{"formula": "α-cristobalite SiO2 cut along the (101) plane and hydroxylated to 4.9 Q³ Si–OH groups per nm²", "case": "etch step (*O)SiF(CH3)2 + HF(g) + H2O(g) → *OH + H2O(g) + SiF2(CH3)2(g) (HF breaking the last Si-O back bond, with H2O as the proton's relay), 1.63 nm² slab model", "xc": "rev-vdW-DF2//r2SCAN+rVV10", "remark": "not checked against measurements", "E_coads (both molecules before reaction, negative when bound) [eV]": -1.31, "reaction energy from separated reactants to separated products [eV]": -0.05, "adsorbed product complex energy with respect to the isolated reactants [eV]": -1.19, "E_des (both gaseous products together) [eV]": 1.13}